Calculated properties

Compound	Symmetry	Theory	Result
Nb₉Pd	R3̄m, rhombohedral	r2SCAN+rVV10	total magnetic moment per atom 0.00 μB per atom
Pb₂WO₅	Cc, monoclinic	r2SCAN	energy relative to the most stable decomposition products 16 meV atom⁻¹